First-principles data

| Crystal | Case | Functional | Remark | Energy of the parent bulk crystal relative to the bulk monoclinic (P21/c) phase [meV per cation] |
|---|---|---|---|---|
| t-HfO<sub>2</sub> (101) slab in vacuum (P42/nmc, 3 cation layers) | H<sub>2</sub>O adsorbed on both surfaces at 4 per 45 Å² each, indexed to lattice parameters 3.6, 3.6 and 5.2 Å | r²SCAN+rVV10 | not checked against measurements | 127.8 |